Calculated properties

formula & case & method & remark & result \\
\hline
C-doped Σ7 (321)[1̄11] symmetric tilt grain boundary of fcc Ir & interstitial segregant, 3.62 atoms/nm² of boundary & PBEsol + spin-orbit coupling + Landauer transport & the same calculation in r2SCAN missed its lab check on pure metals' clean boundaries; the functionals differ widely on the added resistance; may not be converged & ΔRA relative to the clean boundary -0.042 fΩ m²; AR 0.701 fΩ m²; R̄ 57.3 %; Landauer conductance per unit area 0.8163 ×10¹⁵ S/m² \\
carbon as an impurity at the asymmetrical 70° (10 6̄ 4̄ 1)//(8 6̄ 2̄ 9̄) boundary in h.c.p. ruthenium & most stable arrangement found, 7.94 solute atoms per nm² & r2SCAN + Landauer transport & this method missed its lab check on pure metals' clean boundaries; the solute changed the boundary's structure & ΔRA relative to the clean boundary 0.111 fΩ m²; AR 0.870 fΩ m²; electron reflection coefficient R (mean), (10 6̄ 4̄ 1) side incidence 55.2 %; electron reflection coefficient R (mean), (8 6̄ 2̄ 9̄) side incidence 60.5 %; Landauer conductance per unit area 0.6650 ×10¹⁵ S/m² \\